Calculated properties

Compound  Symmetry  Functional  Result
Ir$_{3}$La$_{2}$Si  R$\bar{3}$m, rhombohedral  r2SCAN  states at Fermi level with spin-orbit coupling 0.60 per eV per atom; cohesive energy with spin-orbit coupling 6.11 eV/atom
half-Heusler SnAuMg  -  r2SCAN  permittivity at 633 nm (ε1) -4.0; permittivity at 633 nm (ε2) 3.0
CaB$_{2}$C$_{2}$  P4/mbm, tetragonal  r2SCAN  colour CIELAB (L*) 59; colour CIELAB (a*) 1; colour CIELAB (b*) 5; colour CIELAB (C*) 5
Y6Sb2Te3Se  C2/m  r2SCAN+rVV10  nearest neighbours (Y–Se) 2.85 Å; nearest neighbours (Y–Sb) 3.01 Å; nearest neighbours (Y–Te) 3.08 Å